At the r²SCAN level, the indium arsenide InAs (space group F4̄3m) (fully relaxed (001)[100] shear deformation) shows a relative volume change at 21% shear strain of -0.2 %, a relative volume change at 24.5% shear strain of -0.4 %, a relative volume change at 28% shear strain of -0.9 %, a relative volume change at 29.8% shear strain of -1.3 % and a relative volume change at 30.6% shear strain of -1.6 %.
At the r²SCAN level, an ordered alloy with O on 1 of 16 Ge sites in Ge (space group Fd-3m) (neutral Ge15O cell of symmetry Imm2, in shear on (111) along [11-2], other stresses relaxed) (remark: the cell distorts with no load, and only one orientation of that was followed) shows a relative volume change at 21% shear strain of -0.4 %, a relative volume change at 24.5% shear strain of -0.6 %, a relative volume change at 28% shear strain of -1.3 % and a relative volume change at 31.5% shear strain of -2.3 %.
At the r2SCAN+rVV10 level, the molybdenum sulfide MoS₂ (space group P6₃/mmc) (2H, (0001)[11̄00] shear, all other stress components relaxed) shows a relative volume change at 1.4% shear strain of 0.0 %, a relative volume change at 2.4% shear strain of 0.1 %, a relative volume change at 3% shear strain of 0.2 %, a relative volume change at 3.5% shear strain of 0.3 %, a relative volume change at 4.4% shear strain of 0.4 % and a relative volume change at 5.2% shear strain of 0.6 %.
According to r²SCAN, the Ta-Al compound TaAl₃ (space group I4/mmm) (D0₂₂, equal biaxial tensile strain within the (001) plane, zero stress along the plane normal) has a relative volume change at 12% biaxial strain of 18.0 %, a relative volume change at 14% biaxial strain of 20.1 %, a relative volume change at 15% biaxial strain of 20.2 % and a relative volume change at 16% biaxial strain of 20.0 %.
According to r²SCAN, BAs (space group F4̄3m) ([111] compression with full transverse and shear relaxation) has a dilatation ΔV/V_0 at an applied compressive strain of 23.1% of -14.0 %, a dilatation ΔV/V_0 at an applied compressive strain of 23.6% of -14.0 %, a dilatation ΔV/V_0 at an applied compressive strain of 24% of -13.9 %, a dilatation ΔV/V_0 at an applied compressive strain of 24.5% of -13.7 %, a dilatation ΔV/V_0 at an applied compressive strain of 25% of -13.5 % and a dilatation ΔV/V_0 at an applied compressive strain of 26% of -12.1 %.
According to r²SCAN, Mo3Si (space group Pm-3n) (Cr3Si-type structure, in tension along [111], other stresses relaxed) has a volume strain ε_V in tension at ε = 1% of 0.4 %, a volume strain ε_V in tension at ε = 2.5% of 1.0 %, a volume strain ε_V in tension at ε = 5% of 2.0 %, a volume strain ε_V in tension at ε = 7.5% of 3.1 %, a volume strain ε_V in tension at ε = 10% of 4.2 % and a volume strain ε_V in tension at ε = 12.5% of 5.3 %.
According to r²SCAN, ZrAl3 (space group I4/mmm) (D023 structure, in tension along [001], other stresses relaxed) has a volume strain ε_V in tension at ε = 1% of 0.7 %, a volume strain ε_V in tension at ε = 2.5% of 1.8 %, a volume strain ε_V in tension at ε = 5% of 3.6 %, a volume strain ε_V in tension at ε = 7.5% of 5.6 %, a volume strain ε_V in tension at ε = 10% of 7.6 % and a volume strain ε_V in tension at ε = 12.5% of 9.6 %.
At the r²SCAN level, the vanadium nitride VN (space group Fm3̄m) (under [110] uniaxial tensile stress) (remark: in r2SCAN the structure is unstable, or nearly so, even before it's strained) shows a volume strain ε_V in tension at ε = 15% of 4.3 %, a volume strain ε_V in tension at ε = 17.5% of 5.6 %, a volume strain ε_V in tension at ε = 20% of 6.9 %, a volume strain ε_V in tension at ε = 22.5% of 8.3 %, a volume strain ε_V in tension at ε = 25% of 9.8 % and a volume strain ε_V in tension at ε = 27.5% of 11.5 %.
At the r²SCAN level, the Al-Sc compound Al₃Sc (space group Pm3̄m) (L12, balanced biaxial stretching of the (110) plane (equal strains), normal direction free to relax) shows a relative volume change at 12% biaxial strain of 21.3 %.
At the r²SCAN level, GaAs (space group F-43m) (in shear on (111) along [1-10], other stresses relaxed) shows a relative volume change at 21% shear strain of -0.7 %, a relative volume change at 24.5% shear strain of -1.1 %, a relative volume change at 28% shear strain of -1.6 %, a relative volume change at 31.5% shear strain of -2.3 %, a relative volume change at 35% shear strain of -3.1 % and a relative volume change at 38.5% shear strain of -4.0 %.
At the r²SCAN level, an ordered alloy with Cd on 1 of 16 Ru sites in Ru (space group P63/mmc) (neutral Ru15Cd cell of symmetry P-6m2, in tension along [0001], other stresses relaxed) (remark: run without spin, though a magnetic state lies lower at the highest stress) shows a volume strain ε_V in tension at ε = 15% of 8.6 % and a volume strain ε_V in tension at ε = 17.5% of 10.1 %.
According to r²SCAN, the platinum silicide PtSi (space group Pnma) (MnP prototype, b < a < c setting, pure shear stress on (010) along [001], other strains free to relax) (remark: in r2SCAN the structure is unstable, or nearly so, even before it's strained) has a relative volume change at 19.2% shear strain of 1.9 % and a relative volume change at 21% shear strain of 2.2 %.